DFT results

ordered Si0.5Sn0.5 (001) (Pmma, #51) (H-terminated 12.1 Å slab) was studied in DFT-PBEsol, where its distance between the film's outermost nuclei other than H equals 10.23 Å and its shortest distance between two atoms other than H equals 2.434 Å.

2H-Si (11-20) (H-terminated 5.7 Å slab) was studied in DFT-PBEsol, where its distance between the film's outermost nuclei other than H equals 3.798 Å and its shortest distance between two atoms other than H equals 2.344 Å.

Within DFT-PBE, ordered Si0.5Ge0.5 (11-20) (P-3m1, #164) (H-terminated 9.9 Å slab) is found to have a distance between the film's outermost nuclei other than H of 8.003 Å and a shortest distance between two atoms other than H of 2.365 Å.

Within DFT (r2SCAN), 2H-SiC (10-10) (P63mc, #186) (H-terminated 16.0 Å slab) is found to have a distance between the film's outermost nuclei other than H of 14.15 Å and a shortest distance between two atoms other than H of 1.869 Å.

Within DFT-PBEsol, ordered Sn0.5Ge0.5 (11-20) (P3m1, #156) (H-terminated 8.6 Å slab) is found to have a distance between the film's outermost nuclei other than H of 6.866 Å and a shortest distance between two atoms other than H of 2.446 Å.

Within DFT-PBEsol, R8 Ge (11-20) (R-3, #148) (H-terminated 16.0 Å slab) is found to have a distance between the film's outermost nuclei other than H of 14.70 Å and a shortest distance between two atoms other than H of 2.428 Å.

The (311) surface of alpha-Sn (Fd-3m) (11.8 Å film, hydrogen-capped) was studied in DFT-PBEsol, where its distance between the film's outermost nuclei other than H equals 10.23 Å and its shortest distance between two atoms other than H equals 2.798 Å.

Within DFT (r2SCAN), the (110) surface of zinc-blende SnC (F-43m) (7.2 Å film, hydrogen-capped) is found to have a distance between the film's outermost nuclei other than H of 5.348 Å and a shortest distance between two atoms other than H of 2.164 Å.

Within DFT-PBEsol, the (001) surface of C (Ia-3) (4.5 Å film, hydrogen-capped) is found to have a distance between the film's outermost nuclei other than H of 2.961 Å and a shortest distance between two atoms other than H of 1.465 Å.